DFT results

compound  symmetry  system  method  remark  result
Sr2PbSnO6  P21/c  -  HSE06 hybrid DFT  -  computed widest band gap in the vicinity of the Fermi level 2.315 eV; computed HOMO-LUMO energy gap ΔE_HL 2.315 eV
monoclinic MnW3B8  Pm, #6  -  PBEsol+DMFT  -  computed bandgap energy 0.00 eV
BeCdHg3S5  P1  -  HSE06 hybrid DFT  -  ΔE_f -0.48 eV per atom
ilmenite-type zinc metatitanate(10-11) slab  -  d_slab = 8.4 Å  DFT (PBEsol)  -  EA 3.97 eV
LaAg3Zn2  P63/mmc  (10-10) surface, 7.9 Å film  HSE06 hybrid DFT  doubtful: the cells may differ in a second way, such as a distortion that only some of them made, so their differences needn't come from the stated change  N(E) within ~0.2 eV of E_F 0.370 states/eV per atom
monoclinic Bi5SbS2Te7  Cm, #8  -  r2SCAN+D3(BJ)  -  lattice parameter a 20.88 Å; unit cell dimension b 4.287 Å; unit cell dimension c 14.11 Å; D_calc 7.171 g cm⁻³; nearest-neighbor distance averaged over all atoms 2.945 Å; interaxial angle β in the conventional cell 128.8 deg
orthorhombic Sc2MnRh3(100) slab  Cmmm, #65  d_slab = 4.4 Å  DFT (PBEsol)  -  N(E) within ~0.2 eV of E_F 0.628 states/eV per atom; spin polarization near E_F 5.51 %; maximum site-projected spin moment 3.865 Bohr magnetons
rhombohedral Cu7Al6  R-3m, #166  -  DFT (PBEsol)  -  lowest zone-centre optic mode frequency (negative when imaginary) 54.49 1/cm